Calculated properties

When a surface Zn atom (bonded to 3 O, and to O of the adsorbate; 1.2 Å below the adsorbate-free surface's top heavy atom) beside the adsorbed product of the step O-H* + AlMe2(OiPr) → O-AlMe(OiPr)* + CH4 on hydroxylated (0001) slab of wurtzite ZnO (bridging OH: 5.6 nm⁻²) (coverage 0.92 per nm²) is calculated with HSE06 ΔSCF on r²SCAN+rVV10 geometries (remark: its lab check passed, but had no case like this; the slab has an unscreened polarization field; the slab's own field lowers the top's lines by roughly 0.2 eV against the substrate's; its calibration, in a metal, may not carry over; the product may have lower forms), the BE(Zn 2p3/2) relative to E_vac of the surface prior to adsorption (single-line experimental calibration) is 1024.57 eV.